Calculated properties

CuTa [Cmcm, #63]
functional: HSE03
N(E) within ~0.2 eV of E_F: 0.573 states/eV per atom
average Fermi velocity: 4.086 10⁵ m/s
VRH shear modulus G: 48.20 GPa
E_VRH: 132.2 GPa
polycrystalline Poisson's ratio ν (Hill average): 0.371
isotropic aggregate V_P: 4.172 km/s

ScRh2CoB [P4/mmm]
functional: PBEsol+SOC
N(E) within ~0.2 eV of E_F: 0.432 states/eV per atom
maximum local spin moment: 0.819 μB
largest absolute orbital contribution to an atom's magnetic moment: 0.084 μB

Sn3Ni2Co [P-3m1, #164]
functional: r2SCAN
N(E) within ~0.2 eV of E_F: 0.439 states/eV per atom
VRH shear modulus G: 14.46 GPa
E_VRH: 41.84 GPa
single-crystal elastic constant C11: 147.4 GPa
single-crystal elastic constant C12: 121.7 GPa
single-crystal elastic constant C13: 123.6 GPa

zeta′-SnAu5, [0001], [1-100] shear strain component = +4.5%
functional: LDA
N(E) within ~0.2 eV of E_F: 0.290 states/eV per atom